Simulation summary

Boltzmann equation in r2SCAN predicts that BBe₂Cu₅S₁₀Si₂ [I4̄] (temperature: 300) has a mean width of the phonons, as a share of their frequency, in r2SCAN at 300 K of 2.2 %. HSE06 hybrid DFT gives La₃O₇Ta [Pnma] (temperature: 300) a lattice thermal conductivity in its best direction at 300 K by the Boltzmann equation in HSE06 of 3.00 W/(m K), a mean lattice thermal conductivity with one isotope of each element at 300 K by the Boltzmann equation in HSE06 of 2.45 W/(m K), a share of the heat-carrying phonons' scattering that is by four-phonon collisions at 300 K by the Boltzmann equation in HSE06 of 12.1 %, a free path beyond which half of the heat is carried at 300 K by the Boltzmann equation in HSE06 of 15.6 nm, a lattice thermal conductivity along a at 300 K by the Boltzmann equation in HSE06 of 3.00 W/(m K) and a lattice thermal conductivity along b at 300 K by the Boltzmann equation in HSE06 of 2.28 W/(m K). r2SCAN meta-GGA gives B₁₆CaDy₃Mn₃W [Pm] (remark: 4f moments left out; the magnetic order is undecided) a net magnetic moment of 0.16 μB/atom. r2SCAN meta-GGA gives AlN₄Zr₆ [Cmcm] a formation energy of -1.51 eV/atom. r2SCAN+rVV10 predicts that Sr2Bi4Ti5O18 [Aea2] has a change of the mean refractive index with pressure of 8.25 10⁻³ per GPa, a largest stress-optic coefficient of 12.06 per TPa, a largest acousto-optic figure of merit for longitudinal sound of 11.60 10⁻¹⁵ s³/kg and a largest Brillouin figure n⁷p²/ρv of 586 10⁻⁹ m² s/kg. a thermal average over PBEsol's bands (fitted to HSE06's, with spin-orbit coupling) predicts that AgAl3As2Se2 [P-4m2] has a holes' conductivity mass on HSE06's bands of 1.004 mₑ. HSE06 hybrid DFT predicts that AlLaSc₂Te₆ [Cmc2₁] has a net magnetic moment of 0.00 μB/atom. r2SCAN meta-GGA gives Ga6O3N4 [Imm2] a density of 5.34 g/cm³, an energy above competing phases of 67 meV/atom and a cohesive energy of 4.58 eV/atom. r2SCAN meta-GGA predicts that sternbergite (AgFe₂S₃) has a formation energy of -0.50 eV/atom. r2SCAN+U gives CuAu2O4 [P21/c] a volume of 12.4 Å³/atom. rev-vdW-DF2 predicts that As₂InSe₂ [R3̄m] has a formation energy of -0.21 eV/atom. r2SCAN+rVV10 gives MgCd4Se5 [I-4] a volume of 27.9 Å³/atom. DFT (PBEsol) gives Mg5Sn3(CN2)2N6 [R-3m] an energy above competing phases of 27 meV/atom. Boltzmann equation in r2SCAN gives BeB2O4 [P21/c] a share of the lattice thermal conductivity that is tunnelling between modes at 300 K by the Boltzmann equation in r2SCAN of 0.40 %, a ratio of the best direction's lattice thermal conductivity to the worst's at 300 K by the Boltzmann equation in r2SCAN of 1.45, a lattice thermal conductivity in its worst direction at 300 K by the Boltzmann equation in r2SCAN of 91.66 W/(m K), a mean width of the phonons, as a share of their frequency, at 300 K by the Boltzmann equation in r2SCAN of 0.23 % and a mean lattice thermal conductivity in r2SCAN at 300 K of 108.8 W/(m K). r2SCAN+rVV10 gives Li₃MgPt₄Te₄ [P4̄3m] a redness a* less yellowness b* of -2.0. r2SCAN meta-GGA gives B₂Nb₃Si₂ [Immm] a bulk modulus of 227 GPa.